DFT results

r2SCAN with HSE06 band edges run on KCu₄AsS₄ (P2₁, no. 4), As-site Co (remark: further charges may be stable) finished: transition level above valence band (0/-1) = 1.16 eV, transition level below conduction band (0/-1) = 1.09 eV, transition level above valence band (-1/-2) = 2.05 eV, transition level below conduction band (-1/-2) = 0.20 eV